DFT results

Calculations on the etch step (*O)2Si(OH)2 + HCOOH(g) → (*O)Si(OCHO)(OH)2 + *OH (HCOOH breaking the Si-O back bond; once the site has reacted with 1 H2O) on α-cristobalite SiO2(101) with 4.9 single silanols per nm² (1.63 nm² cell) with HSE06-D3(BJ)//r2SCAN+rVV10 with a CCSD(T) cluster correction (remark: r2SCAN+rVV10 missed its lab check on barriers) yield a ΔE‡ relative to the adsorbed reactants of 1.48 eV, an E(TS) − E(separated reactants) of 0.65 eV and a ΔE‡_rev of 0.59 eV.

Calculations on the etch step (*Si)GeCl3 + H(g) → *Si• + GeHCl3(g) (H• breaking the last Ge-Si back bond, from the Ge side) on Si(111), with one H on each top Si atom (1.15 nm² cell) with r2SCAN+rVV10 (remark: this method missed its lab check on barriers; its electronic state is in doubt; semilocal DFT tends to lower or remove radicals' barriers; the saddle covers only a later part of the step) yield an ETS − EIS of 0.20 eV and an overall barrier height with desorption, max(Ej − Ei) for state j after state i of 0.31 eV.

Calculations on the reaction SiHCl3(g) → SiHCl2* + Cl* (dissociative adsorption; SiHCl2 goes to the Ge atom and Cl to the Si atom) at the two atoms of one dimer (bare Si and bare Ge) on H-terminated Si(001)-(2×1) except at the reaction site (2.36 nm² simulation cell) with HSE06-D3(BJ)//r2SCAN+rVV10 (remark: r2SCAN+rVV10 missed its lab check on barriers) yield a forward reaction barrier from the adsorbed state of 0.21 eV, an apparent activation energy (TS relative to the separated reactants) of -0.33 eV, a backward reaction barrier of 2.07 eV and an overall reaction barrier, maximum energy rise from any state to a subsequent state of 0.21 eV.